mBEEF predicts that CrSb<sub>3</sub>Se<sub>4</sub>S<sub>4</sub> (space group C2/m, No. 12) has a magnetic moment of 0.18 μB/atom. HSE gives a neutral Rb interstitial in CsRbPdS2 (space group Imm2) (35-atom cell, from the pure elements) (remark: doubtful: it includes the strain energy of another functional's geometry) a defect formation energy of 2.21 eV. HSE predicts that HfNiGe (space group Pnma, No. 62) has a DOS near E<sub>F</sub> (about ±0.4 eV) of 0.182 states/eV per atom. HSE06+D3(BJ) predicts that the As<sub>Se</sub> defect in TiPt<sub>2</sub>S<sub>5</sub>Se (space group P3m1, No. 156) (1 in every 4 substituted) (remark: doubtful: it includes the strain energy of another functional's geometry) has a substitutional energy of 1.72 eV. HSE gives the Zn<sub>Sn</sub> defect in SrSn<sub>2</sub> (space group P-3m1, No. 164) (1 in every 18 substituted) a computed E<sub>gap</sub> (HOMO-LUMO) of 0.000 eV. rev-vdW-DF2 predicts that ZrNbSn<sub>2</sub>Te<sub>8</sub> (space group Pm, No. 6) has a DOS near E<sub>F</sub> (about ±0.4 eV) of 0.528 states/eV per atom. LDA predicts that Ni3AuInBi (space group P3m1) has a DOS near E<sub>F</sub> (about ±0.2 eV) of 0.444 states/eV per atom. OFR2 gives TaMo<sub>2</sub>Se<sub>6</sub> (space group Cm, No. 8) (remark: doubtful: it includes the strain energy of another functional's geometry) a formation energy per atom of -0.78 eV atom⁻¹. GGA-PBEsol gives S substituting for Se (site 2 of 2) in Mg2Cd2Se3Te (space group C2) (1 in 12) a substitutional energy of -0.21 eV. GGA-PBEsol gives the (10-10) face of PdNi<sub>2</sub> (space group P-3m1, No. 164) (9.0 Å thick) an electron work function of 4.97 eV. r2SCAN+rVV10 gives the neutral Mo<sub>i</sub> defect in ordered W<sub>0.25</sub>Mo<sub>0.75</sub>S<sub>1.5</sub>Te<sub>0.5</sub> (space group P-6m2, No. 187) (simulation box of 36 atoms) (remark: doubtful: the moment doesn't fit the electron count, so bands are partly filled on this k-mesh) a total spin magnetic moment of the cell of 0.559 μ_B and a maximum site-projected spin moment of 0.155 μ_B. GGA-PBEsol gives ordered Ba<sub>1.5</sub>Sr<sub>0.5</sub>CuSi<sub>2</sub>O<sub>7</sub> (space group Cm, No. 8) (remark: doubtful) a hole effective mass (harmonic mean over directions) of 2.561 m₀. GGA-PBEsol predicts that the (010) face of FeCoNi<sub>3</sub> (space group Cmcm, No. 63) (17.3 Å thick) has an electron work function of 4.82 eV. r²SCAN gives the Nb<sub>Zr</sub> defect in Zr<sub>2</sub>Si (space group I4/mcm, No. 140) (1 in every 16 substituted) a substitutional energy of 0.30 eV. HISS gives the (100) surface of SrAg3Ga (space group I4mm) (9.4 Å film) (remark: doubtful) a DOS near E<sub>F</sub> (about ±0.2 eV) of 0.282 states/eV per atom. HISS gives PtZn<sub>7</sub> (space group Fm-3m, No. 225) a bulk modulus B of 113 GPa.